Simulation summary

Compound; Theory; Remark; Barrier height from the adsorbed reactant to the transition state [eV]
Zr(CH₃O)(CH₃)* → Zr(CH₃O)* + CH₃* on the Si-terminated ZrSi₂(021) surface (c < a < b); rev-vdW-DF2; this method missed its lab check; 0.25